Simulation summary

Task: estimate the PBE0@PBE result for hexagonal BaAlGaO3F2 [P-62c, hexagonal].
Answer: computed E_gap 6.8 eV

Task: estimate the HSE06 result for TiSF2 [P4/mmm].
Answer: computed E_gap 0.7 eV